Computed values

Formula, Symmetry, Case, Method, Remark, Result
Ga, Cmce, "structure optimized with r2SCAN, axes chosen so that b > c > a", r²SCAN, -, mean Fermi velocity 12.8 ×10⁵ m/s
reconstructed clean β-Ga2O3(010) surface after adsorption of 10.2 HF molecules per nm², -, A = 1.37 nm² per surface cell, r2SCAN+rVV10, "a rebuilt layer, which a real surface needn't reach", highest occupied level of the slab's upper half (relative to vacuum) -8.22 eV; lowest unoccupied level of the slab's upper half (relative to vacuum) -3.76 eV
gas-phase dissociative electron attachment e⁻ + RuMeCl2 → RuCl2 + CH3⁻, -, -, CCSD(T)//ωB97X-D3(BJ), not checked against measurements, thermochemical threshold energy at 0 K 1.86 eV
the aqueous reaction H2O + [Si(OH)3(OIn(OH)3)]⁻ → Si(OH)4 + [In(OH)4]⁻, -, "undissociated molecules at 1 mol/L in pure water, no explicit solvent", r2SCAN-D4/SMD//B3LYP-D4, checked against only a few measurements, Gibbs energy of reaction at 25 °C 22.9 kJ/mol
[Ga(H2O)6]3+ + C2H4NO2- = [Ga(C2H4NO2)(H2O)4]2+ + 2 H2O (aqueous), -, "ligand, in any protonation state: glycinate", ωB97M-V/SMD//B3LYP-D4 with 12 explicit outer waters, this method missed its lab check; the method's mean absolute error on like measurements is 1.8 log units, log10 of the binding constant at 25 °C 9.1; standard Gibbs energy of reaction at 25 °C -52.2 kJ/mol
Ge(100)-2×1 with the dangling bond of every dimer atom saturated by one H, -, "etch step (*Ge)2(*GeH)GeH + H2O(g) → (*Ge)2(*GeH)Ge(OH) + H2(g) (H2O replacing H), 1.28 nm² slab model", r2SCAN+rVV10, "its k-points omit Γ, so the gap may be too wide", "lowest unoccupied level of the slab (after the step, with any gaseous product gone, relative to vacuum) -3.56 eV"
amorphous InGaZnO_x (In/Ga/Zn molar ratio 4/2/3), -, "O atom (bonded to 2 In, 1 Ga and 1 Zn; 3.21 Å from the defect) at an O vacancy (charge +2; the missing O was bonded to 2 In, 1 Ga and 1 Zn; nearest metals In at 2.0 Å, Zn at 2.3 Å, Ga at 2.3 Å, In at 2.7 Å and In at 3.4 Å)", r²SCAN, such values missed their lab check; a learned potential made the glass; the structure isn't a minimum in HSE06, quadrupole coupling C_Q of ¹⁷O 3.23 MHz; field-gradient asymmetry η 0.52
Si2Ti, Fddd, "random distribution of silicon vacancies, concentration 9% on the silicon sublattice, 6.2 per 100 sites overall, frozen ions, orientationally averaged", PBEsol + Kubo-Greenwood, not checked against measurements, residual resistivity 109 μΩ cm; residual resistivity per defect concentration 18 μΩ cm per % of sites
the gas-phase reaction VCl3(NCO) → VCl3 + NCO, -, -, a collision-limit estimate on ωB97M-V//PBE0-D3(BJ), "not checked against measurements; unsure, as CCSD(T) disagrees", log10 of an upper bound on the high-pressure rate constant in s⁻¹ (200 °C) -13.3; log10 of an upper bound on the high-pressure rate constant in s⁻¹ (300 °C) -7.8; log10 of an upper bound on the high-pressure rate constant in s⁻¹ (400 °C) -3.9
"freestanding (110)-oriented HfO2 thin film 8 cation layers thick, cut from the ferroelectric orthorhombic Pca2_1 phase", -, "polar axis ∥ c, double-sided NH3 adsorption at 3 per 36 Å² per face", r2SCAN+rVV10, not checked against measurements, "spacing between cation layers 1 and 2 (counted from the surface, mean of both faces) 1.479 Å; spacing between cation layers 2 and 3 (counted from the surface, mean of both faces) 2.091 Å; spacing between cation layers 3 and 4 (counted from the surface, mean of both faces) 1.547 Å; spacing between cation layers 4 and 5 (counted from the surface, mean of both faces) 2.065 Å"
amorphous InGaZnO4 with 6.9 OH groups/nm², -, "surface In atom (bonded to 5 O, and to Cl of the adsorbate; 1.2 Å below the adsorbate-free surface's top heavy atom) beside intact adsorbed TaCl5, surface coverage 0.86 nm⁻²", r2SCAN on r2SCAN+rVV10 geometries, "one small patch, and a learned potential made the glass; the surface is metastable, as it has a lower form; at best metastable, as a reacted form is lower; a bond of the surface opens", "Bader charge of In (ground state) 1.94 e; Bader charge of In (with the core hole, counting its charge) 2.37 e"
α-cristobalite SiO2(101) with single silanols (one OH per surface Si) at 4.9 per nm², -, "reaction O-H* + Mn(EtCp)2 → O-Mn(EtCp)* + EtCpH (first ligand exchange), lateral cell area of 1.63 nm²", RPBE//r2SCAN+rVV10, not checked against measurements, desorption energy of the gaseous product -0.31 eV
alpha-Al2O3, R-3c, "F_O-V_Al complex, charge -1, spin 1/2, about C1 symmetry, nucleus: O with 3 Al at 1.87 to 1.94 Å, with the most spin", PBEsol on HSE06 geometries, -, isotropic ¹⁷O hyperfine coupling a -26.9 MHz; axial ¹⁷O hyperfine coupling b (A∥ = a + 2b) -86.1 MHz; quadrupole coupling eQVzz/h of ¹⁷O -8.02 MHz; net spin on the atom (in its Voronoi cell) 0.560 electrons
amorphous In-Ga-Zn oxide (In:Ga:Zn = 2:1:1), -, "O atom (bonded to 3 In; to 3 In and 1 Zn without the defect; 3.44 Å from the defect) at an O vacancy (charge +2; the missing O was bonded to 2 In and 1 Ga; nearest metals In at 2.2 Å, Ga at 2.9 Å, Zn at 3.2 Å, In at 3.4 Å and Ga at 3.8 Å)", r²SCAN, "not checked against measurements; a learned potential made the glass; without the cell's charged background, about 0.2 eV higher per unit of positive charge; with the core hole its sign may differ", initial-state O 1s binding-energy shift (relative to its element's mean in the defect-free film) -0.08 eV; initial-state O 1s binding-energy shift (relative to the same atom without the defect) -0.34 eV
a shorted capacitor of polar (Pca21) Hf0.5Zr0.5O2 (001) between W(110) electrodes, -, "8 cation planes thick, ordered alloy, bcc W strained to fit the film, abrupt single-domain model, polarization counted from cubic fluorite, with 1/2 O removed and 1/2 F added for each outermost cation at its top interface, polarized away from the top interface", PBEsol on r2SCAN+rVV10 geometries, not checked against measurements, shift of the top interface's electron barrier from the stoichiometric interface's -0.23 eV
gas-phase reaction Hf(NMe2)3(hfac) → Hf(NMe2)3 + hfac, -, hfac: hexafluoroacetylacetonato, a collision-limit estimate on PBE0-D3(BJ), not checked against measurements, log10 of an upper bound on the high-pressure rate constant in s⁻¹ (200 °C) -37.5; log10 of an upper bound on the high-pressure rate constant in s⁻¹ (300 °C) -27.2; log10 of an upper bound on the high-pressure rate constant in s⁻¹ (400 °C) -20.0
bare Ta(110), -, "Cl atom (bonded to 3 Ta of the surface; Cl-surface Ta 2.52 to 2.72 Å) of reacted AlCl3 (split into Al (on Ta) and 3 × Cl (on Ta)), coverage 0.81 per nm²", r2SCAN on r2SCAN+rVV10 geometries, other products may be lower, "Bader charge of Cl (ground state) -0.73 e; Bader charge of Cl (with the core hole, counting its charge) -0.18 e; adsorbate's gain of Bader electrons with the core hole (which overstates the charge transfer) 0.49"
surface reaction RuCl4* + Al* → RuCl3* + AlCl* on the Al-terminated RuAl(100) surface, -, -, r2SCAN+rVV10//rev-vdW-DF2, this method puts whole depositions too far uphill; a bond is so stretched that an adsorbate may be little more than its pieces, reaction energy (each species adsorbed separately) 0.09 eV
"Hf0.25Zr0.75O2:Ge (Pca2₁, Ge on 6.25% of cation sites)", -, "cell and ions relaxed to zero stress, single Zr23Hf7Ge2O64 SQS cell, single-domain state, 1 along the long axis, 3 along P measured from the fluorite phase", GGA-PBEsol, not checked against measurements, elastic constant C11 307 GPa; elastic constant C22 367 GPa; elastic constant C33 371 GPa; elastic constant C23 129 GPa; elastic constant C13 98 GPa; elastic constant C12 121 GPa
amorphous InGaZnO_x (In/Ga/Zn molar ratio 3/1/2), -, "In atom (bonded to 5 O at 2.04 to 2.34 Å), non-defective cell, melt-quench realization 7", HSE06 on r2SCAN geometries, "such values missed their lab check, which had only other elements; a learned potential made the glass", quadrupole coupling C_Q of ¹¹⁵In -404 MHz
Si-N bond-breaking step in wet etching of SiBN (modeled by the Si(OH)3-NHBH2 cluster) by liquid water, -, "microsolvated by 3 additional waters, in pure water, direct adduct-free channel, not the lowest channel located", DLPNO-CCSD(T)/CBS//B3LYP-D4 plus ωB97M-V/SMD solvation, this method missed its lab check; ωB97M-V's Si-N barriers are far below those from measured etch rates, Gibbs energy barrier at 25 °C (largest rise from the reactants or any minimum reached first) 122.8 kJ/mol
the gas-phase reaction C6H5NH2 + Si(NH2)(OSiH3)3 → NH3 + Si(OSiH3)3(NHC6H5), -, second reactant: a molecular model of an amino group on oxide; surface modeled: silicon oxynitride, ωB97X-D3(BJ), -, "activation entropy at 298 K and 1 bar (from separated reactants, singlet path) -241.5 J/(mol K); zero-point contribution to the activation enthalpy (from separated reactants, singlet path) 2.1 kJ/mol"
gadolinium-doped wurtzite GaN (25% of cation sites), -, "fully relaxed, single Ga36Gd12N48 SQS, single domain", r2SCAN+rVV10, not checked against measurements, "piezoelectric constant e33 1.43 C/m²; piezoelectric constant e31 -0.62 C/m²; piezoelectric constant e15 -0.36 C/m²; piezoelectric constant e31,f of a clamped film -1.26 C/m²"
amorphous Ga-Zn-O with Ga:Zn = 1:2, -, "Zn atom (bonded to 4 O at 1.90 to 2.15 Å), non-defective cell, melt-quench realization 2", HSE06 on r2SCAN geometries, such values missed their lab check; a learned potential made the glass, quadrupole coupling C_Q of ⁶⁷Zn 28.0 MHz
Si3N4, P63/m, "β-Si3N4-type structure, in uniaxial strain normal to (10-10), lateral lattice held", r²SCAN, -, volume change (at 18% tensile strain) 18.0 %; volume change (at 19.5% tensile strain) 19.5 %; volume change (at 20.2% tensile strain) 20.2 %; volume change (at 21% tensile strain) 21.0 %; volume change (at 21.8% tensile strain) 21.7 %; volume change (at 22.5% tensile strain) 22.5 %
cleavage of the HCO–CH2 bond in gas-phase CH2CHO, -, parent molecule: vinoxy radical, ωB97M-V//ωB97X-D3(BJ), not checked against measurements, bond dissociation energy at 0 K 4.28 eV
isolated system of one neutral carbon atom and one neutral krypton atom, -, "lowest electronic state found, relative to the separated-atom limit", scalar-relativistic PBE0, not checked against measurements, interaction energy (1.5 Å apart) 4.171 eV; interaction energy (1.6 Å apart) 2.609 eV; interaction energy (1.8 Å apart) 0.967 eV; interaction energy (2 Å apart) 0.279 eV; interaction energy (2.2 Å apart) 0.005 eV; interaction energy (2.4 Å apart) -0.084 eV
intermediate of the gas-phase reaction MoOF4 + HOSiH2OSiH2OH → MoO(OSiH2OSiH2OH)F3 + HF, -, "singlet, whose only reacting bonds are the old H-O and the new H-F, off the path; path: proton relay through the neighboring OH; second reactant: a molecular model of a pair of neighbouring silanols; surface modeled: silica", r2SCAN-D4//ωB97X-D3(BJ), not checked against measurements, enthalpy at 298 K relative to the separated reactants -81.9 kJ/mol
gas-phase dissociation Ru(EtCp)(dmpd) → Ru(EtCp) + dmpd, -, "dmpd: 2,4-dimethylpentadienyl", r2SCAN-D4//ωB97X-D3(BJ), not checked against measurements, bond dissociation energy at 0 K 5.10 eV
gaseous CH2⁻, -, "doublet, anion of: methylene", ωB97X-D3(BJ), -, C-H distance (center to ligand) 1.123 Å; H-C-H angle 102 degrees
cleavage of the Si–N bond by H3PO4 in water for the Si(NH2)3-NHSi(CH3)3 cluster model of SiCN, -, "with 3 extra explicit water molecules and 1 M etchant, via an associative route", LC-ωPBE-D3(BJ)/SMD//B3LYP-D4, this method missed its lab check, "Gibbs energy of the reactant complex relative to the separated reactants (25 °C) -30.0 kJ/mol; Gibbs energy of the first transition state relative to the separated reactants (Si-O forms, 25 °C) -7.1 kJ/mol; Gibbs energy of the first intermediate relative to the separated reactants (adduct, 25 °C) -18.7 kJ/mol; Gibbs energy of the second intermediate relative to the separated reactants (adduct, 25 °C) -57.1 kJ/mol; Gibbs energy of the third intermediate relative to the separated reactants (adduct, 25 °C) -72.2 kJ/mol; Gibbs energy of the fourth transition state relative to the separated reactants (H transfer, 25 °C) -64.3 kJ/mol"
"4H-SiC:Te (P63mc, 1.56% of Si sites, [Te] = 7.6×10²⁰ cm⁻³)", -, "charge-neutral periodic doping, hexagonal site bonded to 4 carbon atoms, cell fixed to the undoped r2SCAN lattice, dopant site symmetry 3m, no spin-orbit interaction", HSE06 on r2SCAN geometries, "not checked against measurements; another form is close in energy, and other methods may prefer it", computed mean energy of the Te p level in the gap (above the valence band edge) 2.12 eV; computed bottom of the Te p level in the gap (above the valence band edge) 2.12 eV; computed top of the Te p level in the gap (above the valence band edge) 2.12 eV; filling of the Te p level in the gap 100 %; share on Te of the Te p level in the gap 34 %